First-principles data

* Nb2SeTe3 [#156]: PBE+D3(BJ) elastic tensor component C33 73.89 GPa, elastic tensor component C44 5.08 GPa, isotropic Poisson ratio (VRH) 0.340